{"formula": "bare Cu(111)", "case": "reaction HfCp2Me2 → Hf(C5H5)Me2* + C5H5* (HfCp2Me2 = bis(cyclopentadienyl)dimethylhafnium), 0.88 nm² cell", "xc": "optB88-vdW//r2SCAN+rVV10", "remark": "not checked against measurements", "reaction energy (from the separated reactants to the adsorbed products) [eV]": -0.53}
{"formula": "the reaction CH2NH2* → CH2NH* + H* on Ni/Si-terminated NiSi(111)", "xc": "rev-vdW-DF2", "remark": "not checked against measurements", "reaction energy (each species adsorbed separately) [eV]": -0.59}
{"formula": "step in which adsorbed H₂O and adsorbed I react to give adsorbed HI and adsorbed OH on Al/Ir-terminated IrAl(110)", "xc": "optB88-vdW//rev-vdW-DF2", "remark": "not checked against measurements", "reaction energy (each species adsorbed separately) [eV]": 1.14}
{"formula": "BPSG (Si₂₈B₆P₄O₇₅ model, Si:B:P = 14:3:2)", "case": "reaction B-O + HF → B-F + H-O of one molecule with one B-O bond, minimum over the sampled bonds of this type", "xc": "r2SCAN+rVV10", "remark": "this method missed its lab check on reaction energies; the glass is a bond-switching model; the attacked bond doesn't fully break", "reaction energy (from the free gas and the empty glass, negative if favourable) [eV]": -1.16}
{"formula": "reaction TiBr4* + SiCl3* → TiBr3* + SiBrCl3* on Si-terminated TiSi(210) (axes b < c < a)", "xc": "RPBE//rev-vdW-DF2", "remark": "this method puts whole depositions too far uphill", "reaction energy (each species adsorbed separately) [eV]": 0.72}
{"formula": "the reaction Al(C2H5)Br* → AlBr* + C2H5* on Al-terminated Al3Ti(110)", "xc": "RPBE//rev-vdW-DF2", "remark": "this method puts whole depositions too far uphill", "reaction energy (each species adsorbed separately) [eV]": 0.36}
{"formula": "BO* → B* + O* on W(110)", "xc": "r2SCAN+rVV10//rev-vdW-DF2", "remark": "not checked against measurements", "reaction energy (each species adsorbed separately) [eV]": -0.58}
{"formula": "cyclo[CH₂CH₂CH₂CHCH]* → cyclo[CH₂CH₂CHCHCH]* + H* on Mo(321)", "xc": "r2SCAN+rVV10//rev-vdW-DF2", "remark": "not checked against measurements", "reaction energy (each species adsorbed separately) [eV]": -0.68}